Q: What does HSE06 + Boltzmann transport with a constant mean free path give for ZrRhSn (P-62c) (r2SCAN structure) (remark: the same calculation in r2SCAN missed its lab check; so anisotropic that a polycrystal's value can lie far from the mean)?
A: The n$_{H}$(295 K) from the magnitude of the mean Hall coefficient is 0.440 ×10²² cm⁻³ and the Hall-effect mobility at 295 K per nm of carrier mean free path is 3.94 cm² V⁻¹ s⁻¹.